1. ScInAlN3 in Imm2: DFT (PBEsol) conduction-band effective mass 0.52 m_e
2. Ga3AlP4 in R3m, at 1.5 GPa: DFT (PBE) conduction-band effective mass 0.42 m_e
3. hexagonal BN in P$\bar{6}$m2, +2% isotropic strain within the (0001) plane: DFT-LDA (remark: doubtful: the k-points may have missed a band edge, or a crossing of bands) conduction-band effective mass 0.80 m_e
4. trigonal Sc$_2$Ge$_2$Se$_5$ in P$\bar{3}$m1: revTPSS conduction-band effective mass 0.24 m_e
5. monoclinic ScAlO$_3$ in Cm, [100] axis strained uniaxially by -0.8%: LAK (remark: doubtful) conduction-band effective mass 1.67 m_e
6. NaBiTi2O6 in P4mm: optB88-vdW (remark: doubtful) conduction-band effective mass 0.81 m_e
7. TiSiO4 in F-43m, on the lattice of SnSiO4: DFT (PBEsol) conduction-band effective mass 4.41 m_e
8. rhombohedral InAlO$_3$ in R32: DFT (PBEsol) conduction-band effective mass 0.26 m_e
9. cubic C in Fd$\bar{3}$m, -1% isotropic strain within the (001) plane: PBE+D4 conduction-band effective mass 0.39 m_e [observed: unstrained C (diamond, Fd-3m): electron mass 0.386 m_e (single crystal, conductivity, time-resolved cyclotron resonance)]
10. InGaAl2O6 in Cm, +3% biaxial strain in the (100) plane: DFT (PBEsol) conduction-band effective mass 0.28 m_e
11. GeS$_2$-II, -0.5% isotropic strain within the (110) plane: DFT (PBEsol) conduction-band effective mass 0.81 m_e
12. tetragonal MgZnO$_2$ in P$\bar{4}$m2: optB88-vdW conduction-band effective mass 0.26 m_e
13. Sr2HfSnO6 in P4/mmm: DFT (PBEsol) conduction-band effective mass 0.32 m_e
14. cubic Na$_3$OCl in Pm$\bar{3}$m: DFT (PBEsol) conduction-band effective mass 0.35 m_e
15. cristobalite-type BPO4 in I-4: DFT (PBE) conduction-band effective mass 0.58 m_e
16. monoclinic K$_2$SnGeCl$_6$ in Pm, +1.5% isotropic strain within the (100) plane: DFT-LDA conduction-band effective mass 0.84 m_e
17. cinnabar (HgS) in P3$_2$21, -2% isotropic strain within the (0001) plane: r2SCAN meta-GGA conduction-band effective mass 0.52 m_e [observed: unstrained HgS (β, F-43m): electron mass 0.028 m_e]
18. orthorhombic HfWO$_5$ in Pmn2$_1$, [001] axis strained uniaxially by -1.5%: DFT (PBE) conduction-band effective mass 0.82 m_e
19. tetragonal NaLaMoO$_5$ in P4/nmm: r2SCAN meta-GGA conduction-band effective mass 7.78 m_e
20. tetragonal YAlN$_2$ in P4/mmm: DFT (PBEsol) conduction-band effective mass 0.10 m_e
21. monoclinic TiSi$_3$O$_8$ in P2/m: PW91 conduction-band effective mass 1.11 m_e
22. beta-Ge$_3$N$_4$, +3% strain along the [0001] axis, no transverse cell relaxation: DFT (PBE) conduction-band effective mass 0.19 m_e
23. rhombohedral Na$_3$H$_6$NbO$_7$ in R3, keeping the Na$_3$H$_6$VO$_7$ lattice: DFT (PBE) conduction-band effective mass 0.62 m_e
24. trigonal LaScO$_3$ in P3m1: revPBE conduction-band effective mass 1.02 m_e